Q: What does transition-state theory on ωB97M-V//r²SCAN+rVV10 give for the reaction O-H* + HfCl4 → O-HfCl3* + HCl at a full inhibitor layer of FC6H4NH2 (bound by FC6H4NH2 + OH* → C6H5NF* + H2O; 3.3 per nm²) on amorphous HfO$_2$ film surface with an areal OH density of 6.7/nm² (lateral cell area 1.19 nm², under 10 Pa of gas) (remark: not checked against measurements; from a constrained structure, not a true saddle; one patch of a glass that a learned potential made; the top may be a constrained point on the way into the layer; with estimated vibrations)?
A: The E$_a$(from adsorbed state, 250 °C) in the Arrhenius rate law is 0.45 eV, the log10 of the forward rate constant from the adsorbed state (s⁻¹) at 250 °C is 9.5 and the log10 of the probability of reaction per gas-surface collision at 250 °C is -0.9.

Task: estimate the transition-state theory on optB88-vdW//r²SCAN+rVV10 result for the reaction Ru(tmm)(CO)3 → Ru(tmm)(CO)2* + CO* (Ru(tmm)(CO)3 = tricarbonyl(trimethylenemethane)ruthenium) at a full inhibitor layer of 1-hexyne (bound by BuCCH → C6H9* + ½ H2; 5.6 per nm²), less one molecule per cell, on clean TiN(100) (lateral cell area 1.78 nm², under 10 Pa of gas) (remark: not checked against measurements; from a constrained structure, not a true saddle; the top may be a constrained point on the way into the layer; with estimated vibrations).
Answer: E$_a$(from adsorbed state, 250 °C) in the Arrhenius rate law 0.74 eV, log10 of the forward rate constant from the adsorbed state (s⁻¹) at 250 °C 4.9, log k$_b$ (base 10, backward reaction, s⁻¹) at 250 °C 9.3 and log10 of the one-way (forward) rate per site in s⁻¹ at 250 °C, with no reverse reaction -2.5

Task: estimate the transition-state theory on optB88-vdW//r²SCAN+rVV10 result for the reaction Mo(CO)6 → Mo(CO)5* + CO on low-cristobalite SiO$_2$(101) carrying 4.9 surface-bound NH$_2$ species per nm² (lateral cell area 1.63 nm², under 10 Pa of gas) (remark: r2SCAN+rVV10 missed its lab check on sticking probabilities; the slab has a lower form; the surface is metastable, as it has a lower form).
Answer: E$_a$(from adsorbed state, 250 °C) in the Arrhenius rate law 1.04 eV, log10 of the forward rate constant from the adsorbed state (s⁻¹) at 250 °C 2.7, log k$_b$ (base 10, backward reaction, s⁻¹) at 250 °C 6.3 and log10 of the probability of reaction per gas-surface collision at 250 °C -9.0

Q: What does transition-state theory on r²SCAN+rVV10 give for the reaction Hf(NMe2)4 → C8H23HfN4* + H* (by C-H scission; Hf(NMe2)4 = tetrakis(dimethylamido)hafnium) at a full inhibitor layer of 1-hexene (bound by BuCHCH2 → C6H11* + ½ H2; 3.4 per nm²), less one molecule per cell, on bare W(110) surface (lateral cell area 1.48 nm², under 10 Pa of gas) (remark: not checked against measurements; with estimated vibrations)?
A: The E$_a$(from adsorbed state, 250 °C) in the Arrhenius rate law is 0.72 eV, the log10 of the prefactor of the reaction from the adsorbed state in s⁻¹ at 250 °C is 8.5, the log10 of the forward rate constant from the adsorbed state (s⁻¹) at 250 °C is 1.6, the log k$_b$ (base 10, backward reaction, s⁻¹) at 250 °C is 6.0 and the log10 of the probability of reaction per gas-surface collision at 250 °C is -9.5.